1. Pt5HgP (P4/mmm): r²SCAN imaginary part of the interband dielectric function at 3 eV 12, imaginary part of the interband dielectric function at 5 eV 6.5
2. Ca2PtBi (P4/mmm): r2SCAN+rVV10 imaginary part of the interband dielectric function at 0.5 eV 27, imaginary part of the interband dielectric function at 0.75 eV 14, imaginary part of the interband dielectric function at 1 eV 17, imaginary part of the interband dielectric function at 1.25 eV 12, imaginary part of the interband dielectric function at 1.5 eV 9.1, imaginary part of the interband dielectric function at 2 eV 12
3. HoRhIn (P-62m): r²SCAN imaginary part of the interband dielectric function at 3 eV 14, imaginary part of the interband dielectric function at 5 eV 7.1
4. Ca2PdCu3As4 (P-4m2): r²SCAN imaginary part of the interband dielectric function at 0.5 eV 65, imaginary part of the interband dielectric function at 0.75 eV 48, imaginary part of the interband dielectric function at 1 eV 32, imaginary part of the interband dielectric function at 1.25 eV 16, imaginary part of the interband dielectric function at 1.5 eV 6.8, imaginary part of the interband dielectric function at 2 eV 5.0
5. Au7GaGe2 (Cmmm): r²SCAN imaginary part of the interband dielectric function at 3 eV 12, imaginary part of the interband dielectric function at 5 eV 5.9
6. BaIn2Al2 (I4/mmm): r²SCAN imaginary part of the interband dielectric function at 3 eV 15, imaginary part of the interband dielectric function at 5 eV 4.1
7. Ca2Cu2Sn (Immm): r²SCAN imaginary part of the interband dielectric function at 3 eV 7.6, imaginary part of the interband dielectric function at 5 eV 6.0
8. CeAu2Cd (Fm-3m): r²SCAN imaginary part of the interband dielectric function at 3 eV 9.3, imaginary part of the interband dielectric function at 5 eV 5.7
9. AuSnSe (Pnma): r2SCAN+rVV10 imaginary part of the interband dielectric function at 0.5 eV 19, imaginary part of the interband dielectric function at 0.75 eV 21, imaginary part of the interband dielectric function at 1 eV 26, imaginary part of the interband dielectric function at 1.25 eV 25, imaginary part of the interband dielectric function at 1.5 eV 21, imaginary part of the interband dielectric function at 2 eV 22
10. α-Pa: r²SCAN imaginary part of the interband dielectric function at 3 eV 21, imaginary part of the interband dielectric function at 5 eV 12
11. HfZrSi2 (Pmc21): r²SCAN imaginary part of the interband dielectric function at 3 eV 14, imaginary part of the interband dielectric function at 5 eV 12
12. Hf6PdSb2 (P-62m): r²SCAN imaginary part of the interband dielectric function at 0.5 eV 26, imaginary part of the interband dielectric function at 0.75 eV 31, imaginary part of the interband dielectric function at 1 eV 25, imaginary part of the interband dielectric function at 1.25 eV 29, imaginary part of the interband dielectric function at 1.5 eV 31, imaginary part of the interband dielectric function at 2 eV 20